compound; system; theory; remark; isotropic part of the ²⁹Si hyperfine tensor [MHz]; ²⁹Si anisotropic hyperfine parameter b (with A∥ = a + 2b) [MHz]
zinc-blende carborundum; interstitial C (C_i), 3C polytype, charge +1, spin 1/2, about D2 symmetry, nucleus: Si with 4 C at 1.86 to 1.89 Å, 4.4 Å from the atom with the most spin, mean of 4 alike; DD-PBE0 on HSE06 geometries; the isotropic part lacks core polarization; -14.9; -1.62
elemental silicon-I; substitutional Sn next to interstitial N (Sn_Si–N_i), charge 0, spin 1/2, about Cs symmetry, nucleus: Si with 3 Si at 2.34 to 2.37 Å and 1 Sn at 2.64 Å, 5.77 Å from the atom with the most spin; PBEsol on HSE06 geometries; "sensitive to the k-mesh; the isotropic part lacks core polarization"; -78.1; -7.09